DFT results

With DFT-r2SCAN, we obtain for BeCdGeS3O (space group P1) (+2% biaxial strain in the (010) plane) (remark: without LO-TO splitting) a top zone-centre optical mode of 781 cm⁻¹.

Calculations on Nb5Mo3 (space group #123) (+1% isotropic strain within the (100) plane) with SevenNet-l3i5 (machine-learned potential) yield a mean atomic volume of 17.6 Å³ per atom.